## ScNb$_{2}$Zn (space group P4/mmm, #123)
GGA-PBEsol results
remark: without LO-TO splitting
ω$_{max}$(Γ): 254 cm^-1

## ordered SnS$_{0.5}$Te$_{0.5}$ (space group R-3m, #166)
r²SCAN results
remark: without LO-TO splitting
ω$_{max}$(Γ): 211 cm^-1

## Li$_{5}$Pd (space group P-62m, #189), on the lattice of Mg5Pd
r²SCAN results
remark: without LO-TO splitting
ω$_{max}$(Γ): 379 cm^-1

## Sr$_{2}$Cu (space group Pnnm, #58)
GGA-PBEsol results
remark: without LO-TO splitting
ω$_{max}$(Γ): 139 cm^-1

## RbGeSbBr$_{6}$ (space group P312, #149), +1% uniaxial strain along [0001]
GGA-PBEsol results
remark: without LO-TO splitting
ω$_{max}$(Γ): 191 cm^-1

## AuGa (space group P6$_{3}$/mmc, #194), on the lattice of AuSn
MACE-MPA-0 (machine-learned potential) results
remark: without LO-TO splitting
ω$_{max}$(Γ): 134 cm^-1

## ordered Ga$_{0.75}$Al$_{0.25}$P$_{0.75}$Sb$_{0.25}$ (space group R3m, #160)
GGA-PBEsol results
remark: without LO-TO splitting
ω$_{max}$(Γ): 435 cm^-1

## HfS$_{3}$ (space group P2$_{1}$/m, #11), +1.8% shear strain between [100] and [010]
r2SCAN+D3(BJ) results
remark: without LO-TO splitting
ω$_{max}$(Γ): 534 cm^-1
measured: unstrained HfS3 (P21/m): highest zone-centre phonon = 527 cm⁻¹ (298 K, Ag mode, Raman)